Calculated properties

| Compound | Symmetry | Case | Method | Remark | Franck–Condon relaxation energy in charge state -2 after a vertical transition from charge state -1 [eV] | HR factor, q = -2, starting at the q = -1 geometry |
|---|---|---|---|---|---|---|
| monoclinic HfO2 | P21/c | interstitial F next to interstitial H, net spin 1 μB at charge -1 and 0 μB at charge -2, in a metastable form at charge -2 | r²SCAN | one charge is never the lowest (negative U); the pair isn't bound at some charges; one charge would lose its carrier to a band; from an extrapolated curve; such values missed their lab check | 0.35 | 6.8 |